Calculated properties

TiFe4Co4 (I4/mmm) | DFT-r2SCAN | formation energy -0.2 eV atom⁻¹
TiW2Al (Fm-3m) | DFT-PBEsol | mean atomic volume 15 Å³/atom